- MoZn7 (space group Fm-3m), (311) surface: r2SCAN surface energy 1.35 J/m2
- Zr2N2S (space group P63/mmc, #194), (0001) facet: r2SCAN+rVV10 surface energy 1.43 J/m2
- LaAu3In4 (space group P4/mmm), (112) surface: r2SCAN surface energy 0.74 J/m2
- SrRhZn3 (space group P4/nmm, #129), (101) facet: r2SCAN surface energy 0.99 J/m2
- Ni2RhP (space group I-4), (110) surface: r2SCAN surface energy 1.61 J/m2
- Sr2TeCl2 (space group P-3m1, #164), (0001) facet: r2SCAN surface energy 0.18 J/m2
- Cd2ZnTe2Se (space group P3m1, #156), (01-13) facet: r2SCAN+rVV10 surface energy 0.45 J/m2
- LiSi3P3 (space group Pmc21, #26), (010) facet: r2SCAN surface energy 0.26 J/m2